First-principles data

Q: What does HSE06+D3 give for rhombohedral C6H12N3OP in R3m?
A: The calculated E_gap is 5.44 eV.

Q: What does sX-LDA give for Mg2Ga2S5 in P-3m1 (-1% biaxial strain in the (0001) plane)?
A: The calculated E_gap is 2.17 eV.